Calculated properties

binary-encounter-Bethe (BEB) theory on G0W0 levels//ωB97X-D3(BJ) run on gaseous TaCl4(OtBu), name: (tert-butoxo)tetrachlorotantalum (remark: not checked against measurements) finished: electron-impact ionisation rate coefficient for Maxwellian electrons at kT = 2 eV = 5.3e-16 m³/s, electron-impact ionisation rate coefficient for Maxwellian electrons at kT = 3 eV = 5.2e-15 m³/s, electron-impact ionisation rate coefficient for Maxwellian electrons at kT = 5 eV = 3.8e-14 m³/s, electron-impact ionisation rate coefficient for Maxwellian electrons at kT = 10 eV = 2.1e-13 m³/s
binary-encounter-Bethe (BEB) theory on G0W0 levels//ωB97X-D3(BJ) run on gaseous YCl3(thf), name: trichloro(tetrahydrofuran)yttrium (remark: not checked against measurements) finished: electron-impact ionisation rate coefficient for Maxwellian electrons at kT = 2 eV = 5.7e-16 m³/s, electron-impact ionisation rate coefficient for Maxwellian electrons at kT = 3 eV = 5.2e-15 m³/s, electron-impact ionisation rate coefficient for Maxwellian electrons at kT = 5 eV = 3.6e-14 m³/s, electron-impact ionisation rate coefficient for Maxwellian electrons at kT = 10 eV = 1.9e-13 m³/s
binary-encounter-Bethe (BEB) theory on G0W0 levels//ωB97X-D3(BJ) run on gaseous LiH, name: lithium hydride (remark: not checked against measurements) finished: electron-impact ionisation rate coefficient for Maxwellian electrons at kT = 2 eV = 7.9e-16 m³/s, electron-impact ionisation rate coefficient for Maxwellian electrons at kT = 3 eV = 3.8e-15 m³/s, electron-impact ionisation rate coefficient for Maxwellian electrons at kT = 5 eV = 1.5e-14 m³/s, electron-impact ionisation rate coefficient for Maxwellian electrons at kT = 10 eV = 4.6e-14 m³/s
binary-encounter-Bethe (BEB) theory on G0W0 levels//ωB97X-D3(BJ) run on gaseous As(NH2)2, name: diamidoarsenic (remark: not checked against measurements) finished: electron-impact ionisation rate coefficient for Maxwellian electrons at kT = 2 eV = 7.2e-16 m³/s, electron-impact ionisation rate coefficient for Maxwellian electrons at kT = 3 eV = 3.9e-15 m³/s, electron-impact ionisation rate coefficient for Maxwellian electrons at kT = 5 eV = 1.9e-14 m³/s, electron-impact ionisation rate coefficient for Maxwellian electrons at kT = 10 eV = 8.2e-14 m³/s
binary-encounter-Bethe (BEB) theory on G0W0 levels//ωB97X-D3(BJ) run on gaseous Mo(OMe)3, name: trimethoxomolybdenum (remark: not checked against measurements) finished: electron-impact ionisation rate coefficient for Maxwellian electrons at kT = 2 eV = 8e-16 m³/s, electron-impact ionisation rate coefficient for Maxwellian electrons at kT = 3 eV = 5.3e-15 m³/s, electron-impact ionisation rate coefficient for Maxwellian electrons at kT = 5 eV = 3e-14 m³/s, electron-impact ionisation rate coefficient for Maxwellian electrons at kT = 10 eV = 1.4e-13 m³/s
binary-encounter-Bethe (BEB) theory on Hartree-Fock orbitals with an ωB97M-V threshold run on gaseous HfCl3(OtBu), name: (tert-butoxo)trichlorohafnium (remark: not checked against measurements) finished: electron-impact ionisation rate coefficient for Maxwellian electrons at kT = 2 eV = 2.9e-16 m³/s
binary-encounter-Bethe (BEB) theory on G0W0 levels//ωB97X-D3(BJ) run on gaseous MoCp(NH2)2, name: diamido(cyclopentadienyl)molybdenum (remark: not checked against measurements; a ground state's spin is unsure) finished: electron-impact ionisation rate coefficient for Maxwellian electrons at kT = 2 eV = 1.9e-15 m³/s, electron-impact ionisation rate coefficient for Maxwellian electrons at kT = 3 eV = 1e-14 m³/s, electron-impact ionisation rate coefficient for Maxwellian electrons at kT = 5 eV = 4.8e-14 m³/s, electron-impact ionisation rate coefficient for Maxwellian electrons at kT = 10 eV = 2e-13 m³/s
binary-encounter-Bethe (BEB) theory on G0W0 levels//ωB97X-D3(BJ) run on gaseous InMe(NHtBu), name: (tert-butylamido)(methyl)indium (remark: not checked against measurements) finished: electron-impact ionisation rate coefficient for Maxwellian electrons at kT = 2 eV = 1.1e-15 m³/s, electron-impact ionisation rate coefficient for Maxwellian electrons at kT = 3 eV = 6.5e-15 m³/s, electron-impact ionisation rate coefficient for Maxwellian electrons at kT = 5 eV = 3.6e-14 m³/s, electron-impact ionisation rate coefficient for Maxwellian electrons at kT = 10 eV = 1.7e-13 m³/s